Rb3Ac2BiSe6 [No. 12] | r2SCAN+rVV10 shifted to the HSE06 gap | refractive index at 589 nm (perpendicular to the ab plane) 2.44 | refractive index at 589 nm (along b) 2.62 | refractive index at 589 nm (along a) 2.62